DFT results

formula  space group  system  method  remark  result
Rh3Ga2Al2  R-3m  (0001) surface, 13.5 Å film  HISS+SOC  doubtful  work function 4.7 eV
monoclinic Bi2O2S  C2/c  lead atom occupying a bismuth lattice site, 1 in 16  PBEsol  doubtful: the moment doesn't fit the electron count, so bands are partly filled on this k-mesh  net μ_spin per cell 0.676 Bohr magnetons; largest local magnetic moment (spin contribution) 0.156 Bohr magnetons